DFT results

Calculations on the (100) facet of Ba2ThAg2Se5 in C2/m (thickness t = 12.7 Å) with HSE06 hybrid DFT yield an average nearest-neighbor distance of 2.765 Å, a slab thickness between the outermost nuclei of 10.71 Å and a shortest interatomic distance of 2.605 Å.

Calculations on the (010) surface of Si3C2Ge in Cm (6.2 Å film) with r2SCAN meta-GGA yield an average nearest-neighbor distance of 1.763 Å, a slab thickness between the outermost nuclei of 4.917 Å and a shortest interatomic distance of 1.401 Å.

Calculations on a sheet of VSe2 in P-6m2 (4 layers) with r²SCAN+D3(BJ) yield an average nearest-neighbor distance of 2.488 Å, a thickness d from the bottommost to the topmost atom of 22.21 Å and a mean interlayer distance of 6.348 Å.

Calculations on the (001) facet of NbPtGe in Pnma (thickness t = 3.7 Å) with r2SCAN meta-GGA yield an average nearest-neighbor distance of 2.525 Å, a slab thickness between the outermost nuclei of 2.604 Å and a shortest interatomic distance of 2.463 Å.

With r2SCAN meta-GGA, we obtain for the (001) surface of Y3Pt2Ni in P21/m (10.5 Å film) an average nearest-neighbor distance of 2.780 Å, a slab thickness between the outermost nuclei of 9.393 Å and a shortest interatomic distance of 2.676 Å.

With r2SCAN meta-GGA, we obtain for the (10-10) facet of Y3PTe2 in P-3m1 (thickness t = 3.6 Å) an average nearest-neighbor distance of 2.875 Å, a slab thickness between the outermost nuclei of 3.713 Å and a shortest interatomic distance of 2.780 Å.

Calculations on the (110) facet of Ba2PoMnO6 in Fm-3m (thickness t = 5.8 Å) with r2SCAN meta-GGA (remark: not the ground state) yield an average nearest-neighbor distance of 2.024 Å, a slab thickness between the outermost nuclei of 5.142 Å and a shortest interatomic distance of 1.685 Å.

Calculations on the (100) surface of HfRuSi in Pnma (9.5 Å film) with r2SCAN meta-GGA yield an average nearest-neighbor distance of 2.517 Å, a slab thickness between the outermost nuclei of 9.216 Å and a shortest interatomic distance of 2.363 Å.

With r2SCAN meta-GGA, we obtain for the (100) facet of MnAu2Ag in I-4m2 (thickness t = 6.0 Å) an average nearest-neighbor distance of 2.811 Å, a slab thickness between the outermost nuclei of 4.067 Å and a shortest interatomic distance of 2.775 Å.

Calculations on the (100) surface of Cs2OsO2Cl4 in I4/mmm (14.4 Å film) with HSE06 hybrid DFT yield an average nearest-neighbor distance of 2.380 Å, a slab thickness between the outermost nuclei of 14.04 Å and a shortest interatomic distance of 1.719 Å.

With r2SCAN meta-GGA, we obtain for the (110) facet of SrSn4 in Cmcm (thickness t = 13.7 Å) an average nearest-neighbor distance of 3.107 Å, a slab thickness between the outermost nuclei of 12.08 Å and a shortest interatomic distance of 2.863 Å.

With DFT (PBEsol), we obtain for the (010) facet of Fe2Pt2Pd5 in C2/m (thickness t = 3.8 Å) an average nearest-neighbor distance of 2.539 Å, a slab thickness between the outermost nuclei of 2.118 Å and a shortest interatomic distance of 2.507 Å.

Calculations on the (110) facet of CrNi4 in I4/m (thickness t = 7.8 Å) with r2SCAN meta-GGA yield an average nearest-neighbor distance of 2.375 Å, a slab thickness between the outermost nuclei of 6.788 Å and a shortest interatomic distance of 2.350 Å.

Calculations on the (110) facet of TiMo2Al in F-43m (thickness t = 11.0 Å) with r2SCAN meta-GGA yield an average nearest-neighbor distance of 2.648 Å, a slab thickness between the outermost nuclei of 9.064 Å and a shortest interatomic distance of 2.538 Å.

With HSE06 hybrid DFT, we obtain for the (010) facet of KNaPdS2 in Cmc21 (thickness t = 16.5 Å) an average nearest-neighbor distance of 2.586 Å, a slab thickness between the outermost nuclei of 15.54 Å and a shortest interatomic distance of 2.348 Å.

With r2SCAN meta-GGA, we obtain for the (11-20) surface of AuAg3In in R3m (10.4 Å film) an average nearest-neighbor distance of 2.830 Å, a slab thickness between the outermost nuclei of 10.02 Å and a shortest interatomic distance of 2.765 Å.

With DFT (PBEsol), we obtain for a film with its surfaces parallel to the (110) planes of PtGe2 (thickness ≈ 11 Å, Pd substituted for the outermost Pt) an average nearest-neighbor distance of 2.549 Å, a thickness d from the bottommost to the topmost atom of 8.577 Å and a nearest-neighbor distance between a substituted site and the rest of the film of 2.480 Å.

Calculations on the (010) surface of Ge4S2SeTe in P21/m (5.9 Å film) with DFT (PBEsol) yield an average nearest-neighbor distance of 2.433 Å, a slab thickness between the outermost nuclei of 4.196 Å and a shortest interatomic distance of 2.214 Å.

With r2SCAN meta-GGA, we obtain for the (110) surface of PtAuAgZn in P4mm (4.1 Å film) an average nearest-neighbor distance of 2.651 Å, a slab thickness between the outermost nuclei of 2.529 Å and a shortest interatomic distance of 2.553 Å.

Calculations on the (100) facet of EuCoO3 perovskite (thickness t = 10.6 Å) with DFT (PBEsol) (remark: doubtful) yield an average nearest-neighbor distance of 1.951 Å, a slab thickness between the outermost nuclei of 9.867 Å and a shortest interatomic distance of 1.770 Å.

With r2SCAN meta-GGA, we obtain for the (101) facet of Nb5Se4 in I4/m (thickness t = 6.4 Å) an average nearest-neighbor distance of 2.593 Å, a slab thickness between the outermost nuclei of 5.290 Å and a shortest interatomic distance of 2.516 Å.

Calculations on the (100) facet of Au2Ag in Pnma (thickness t = 5.8 Å) with r2SCAN meta-GGA yield an average nearest-neighbor distance of 2.786 Å, a slab thickness between the outermost nuclei of 4.293 Å and a shortest interatomic distance of 2.773 Å.

Calculations on the (110) facet of Cr3C2 in Cmcm (thickness t = 10.7 Å) with r2SCAN meta-GGA yield an average nearest-neighbor distance of 1.929 Å, a slab thickness between the outermost nuclei of 9.468 Å and a shortest interatomic distance of 1.865 Å.

Calculations on the (0001) facet of Ag3ZnIn3 in P63/mmc (thickness t = 6.7 Å) with r2SCAN meta-GGA yield an average nearest-neighbor distance of 2.759 Å, a slab thickness between the outermost nuclei of 4.369 Å and a shortest interatomic distance of 2.727 Å.

Calculations on the (001) surface of Mg2Y in I41/amd (13.8 Å film) with r2SCAN meta-GGA yield an average nearest-neighbor distance of 3.175 Å, a slab thickness between the outermost nuclei of 11.40 Å and a shortest interatomic distance of 3.089 Å.

With r2SCAN meta-GGA, we obtain for the (110) facet of Y5CuIn4 in P4/mmm (thickness t = 4.9 Å) an average nearest-neighbor distance of 3.070 Å, a slab thickness between the outermost nuclei of 3.051 Å and a shortest interatomic distance of 2.723 Å.

Calculations on the (100) facet of CaFeCoC2 in I-4m2 (thickness t = 8.5 Å) with r2SCAN meta-GGA yield an average nearest-neighbor distance of 2.041 Å, a slab thickness between the outermost nuclei of 6.842 Å and a shortest interatomic distance of 1.797 Å.

Calculations on the (110) facet of Nb10C7 in C2/m (thickness t = 9.7 Å) with DFT (PBEsol) yield an average nearest-neighbor distance of 2.087 Å, a slab thickness between the outermost nuclei of 8.990 Å and a shortest interatomic distance of 1.988 Å.

With r2SCAN meta-GGA, we obtain for the (100) surface of SrB2C2 in P4/mbm (10.8 Å film) an average nearest-neighbor distance of 1.742 Å, a slab thickness between the outermost nuclei of 9.735 Å and a shortest interatomic distance of 1.426 Å.

With HSE06 hybrid DFT, we obtain for the (010) surface of Sc2S2Te in Immm (10.1 Å film) an average nearest-neighbor distance of 2.568 Å, a slab thickness between the outermost nuclei of 8.764 Å and a shortest interatomic distance of 2.448 Å.

With r2SCAN meta-GGA, we obtain for the (100) surface of SrHg2In2 in I4/mmm (6.9 Å film) an average nearest-neighbor distance of 3.017 Å, a slab thickness between the outermost nuclei of 5.104 Å and a shortest interatomic distance of 2.858 Å.

Calculations on the (001) facet of La4Zn2O in I4/mmm (thickness t = 14.6 Å) with r2SCAN meta-GGA yield an average nearest-neighbor distance of 2.666 Å, a slab thickness between the outermost nuclei of 12.25 Å and a shortest interatomic distance of 2.384 Å.